{"formula": "α-cristobalite SiO2(101) at a single-silanol coverage of 4.9 groups/nm²", "case": "etch step (*NH)SiF3 + HCl(g) → *NH2 + SiClF3(g) (HCl breaking the last Si-N back bond), periodic slab with a lateral area of 1.63 nm²", "xc": "r²SCAN+rVV10", "remark": "the reference surface relaxed to a lower form; the saddle covers only a later part of the step", "Si-Cl distance at the transition state (a bond that the reaction forms) [Å]": 2.02, "N-H distance at the transition state (a bond that the reaction forms) [Å]": 1.02, "Cl-H distance at the transition state (a bond that the reaction breaks) [Å]": 2.85, "Si-N distance at the transition state (a bond that the reaction breaks) [Å]": 2.67}
{"formula": "inward N diffusion at Ru(10-10)", "case": "most weakly bound atom of a 4.3 atoms/nm² N adlayer (3 per cell), the rest remaining adsorbed, from its most stable subsurface site within 2.15 Å of the surface to its most stable site at a depth of 2.15–4.3 Å", "xc": "BEEF-vdW + harmonic transition-state theory on rescaled rev-vdW-DF2 geometries and vibrations", "remark": "not checked against measurements", "log10 of the rate constant in s⁻¹ (200 °C)": -9.8, "log10 of the rate constant in s⁻¹ (300 °C)": -5.8, "log10 of the rate constant in s⁻¹ (400 °C)": -3.1}
{"formula": "SiMe3F adsorbed on bare monoclinic HfO2(-111)", "case": "undissociated, 0.76 molecules/nm²", "xc": "r²SCAN+rVV10", "remark": "at best metastable, as a reacted form is lower in r2SCAN+rVV10", "net Bader charge on the adsorbate [e]": 0.01, "vacuum level shift on adsorption [eV]": -0.88}
{"formula": "the reaction Cu(dmap)* → Cu* + dmap* on Al/Cu-terminated η2-CuAl(001) (axes b < c < a)", "case": "dmap: 1-dimethylamino-2-propoxide", "xc": "r²SCAN+rVV10//rev-vdW-DF2", "remark": "the same calculation in rev-vdW-DF2 missed its lab check; the surface itself rearranges; DFT didn't follow the whole path", "activation barrier from the adsorbed reactant [eV]": 0.78}